DFT results

When interstitial Si in diamond-cubic Ge (Fd-3m) is calculated with HSE06 hybrid DFT (remark: a charge may not be stable; a lower state may be missing; this method missed its lab check), the most positive stable charge is 2 e and the lowest stable charge state q is 0.00 e.